{"compound": "wurtzite indium nitride", "system": "indium self-interstitial", "method": "hybrid DFT (HSE06)", "remark": "further charges may be stable", "(+3/+2) defect level above the top of the valence band [eV]": 0.63, "(+3/+2) defect level below the bottom of the conduction band [eV]": 0.04, "(+2/+1) defect level above the top of the valence band [eV]": 0.66, "(+2/+1) defect level below the bottom of the conduction band [eV]": 0.02, "(+1/0) defect level above the top of the valence band [eV]": 0.67, "(+1/0) defect level below the bottom of the conduction band [eV]": 0.00}